the reaction MoO2Cl2* + SiI3* → MoO2Cl* + SiClI3* on Si-terminated hexagonal MoSi2(10-11) was studied in optB88-vdW//rev-vdW-DF2 (remark: this method puts whole depositions too far uphill; the surface itself rearranges; an adsorbate has partly split), where its reaction energy at infinite separation of the adsorbed species equals 0.74 eV.
The reaction La-O + HBr → La-Br + H-O of one molecule with one La-O bond in non-crystalline LaAlO3 (one typical site: 2.43 Å bond, attacked La with 8 O neighbors, leaving O with 4 La neighbors, angles to the bond 103°, 105° and 110°) was studied in r2SCAN on r2SCAN+rVV10 geometries (remark: the same calculation in r2SCAN+rVV10 missed its lab check on reaction energies; a learned potential made the glass; other bonds change too; the search is unsure in glasses with a metal; the molecule falls apart with no barrier; the attacked bond doesn't fully break; includes a lasting rearrangement of the glass), where its ΔE_r with respect to the isolated gas molecule and the empty glass host (exothermic if < 0) equals 0.81 eV.
the reaction Ru(chd)(CO)3* + O* → Ru(cyclo[CH2CHCHCHCHCH])(CO)3* + OH* on Ru(10-11) (chd: 1,3-cyclohexadiene) was studied in optB88-vdW//rev-vdW-DF2 (remark: this method puts whole depositions too far uphill; an adsorbate's ring lies on the surface, and has nearly left its metal), where its reaction energy at infinite separation of the adsorbed species equals -0.25 eV.
H elimination from adsorbed CH4 to adsorbed CH3 on Si-terminated NiSi2(111) already carrying 5.2 CH3/nm² (cell cross-section 1.15 nm^2) was studied in rev-vdW-DF2 (remark: not checked against measurements), where its reaction energy at infinite separation of the adsorbed species equals -0.07 eV.
Within rev-vdW-DF2, the transfer of one hydrogen atom from CH3CH2OH* to the surface, leaving CH2CH2OH*, on Rh(111) initially covered with 1.9 Cp rings/nm² (cell cross-section 1.57 nm^2) (remark: not checked against measurements) is found to have a reaction energy at infinite separation of the adsorbed species of 0.00 eV.
the elementary step Ta(CH3)2(NH2)Cl2* → Ta(CH3)2(NH)Cl2* + H* on the N-terminated (10-11) surface of ε-phase TaN was studied in RPBE//rev-vdW-DF2 (remark: this method puts whole depositions too far uphill; a bond is so stretched that an adsorbate may be little more than its pieces), where its reaction energy at infinite separation of the adsorbed species equals -1.01 eV.
Within optB88-vdW//rev-vdW-DF2, the reaction Ni(tmeda)(C2H5)Cl* → Ni(tmeda)Cl* + C2H5* on Al-terminated Ni2Al3(10-11) (tmeda: tetramethylethylenediamine) (remark: this method puts whole depositions too far uphill; a bond is so stretched that an adsorbate may be little more than its pieces; a pose with a barely broken bond is lower) is found to have a reaction energy at infinite separation of the adsorbed species of -1.70 eV.
Within RPBE//r2SCAN+rVV10, the reaction O-H* + O-TiCl3* → (O)2TiCl2* + HCl (later ligand exchange; following O-H* + TiCl4 → O-TiCl3* + HCl; the grafted Ti is bonded to two O and one OH of the surface) on hydroxylated monoclinic-phase HfO2(001) at 7.6 bridging OH per nm² (slab area 1.06 nm² per cell) (remark: not checked against measurements) is found to have an energy of reaction including desorption of the gaseous product of 1.34 eV and a reaction energy to the infinitely separated products, at the most favorable site found of 0.25 eV.